| Compound | Symmetry | Case | Theory | Result | measured |
|---|---|---|---|---|---|
| CO2 phase I | - | at 3 GPa | HSE06+D3 | lattice parameter a 5.305 Å; density ρ 1.958 g cm⁻³; average nearest-neighbor distance ⟨dNN⟩ 1.160 Å; shortest C–neighbor distance in the first coordination shell 1.160 Å; longest C–X distance (X = first-shell neighbor) 1.160 Å; volumetric strain -18.40 % | CO2 (pyrite type, Pa-3) at ambient pressure: a = 5.63 Å (solid); CO2 (solid, Pa-3) at ambient pressure: density 1557 kg/m³ (198 K) |
| RbAg2AuS2 | C2/c | - | DFT (r2SCAN) | lattice parameter a 10.11 Å; unit-cell parameter b 5.952 Å; lattice constant c 11.32 Å; density ρ 5.482 g cm⁻³; average nearest-neighbor distance ⟨dNN⟩ 2.561 Å; lattice parameter β (conventional cell) 90.95 degrees | - |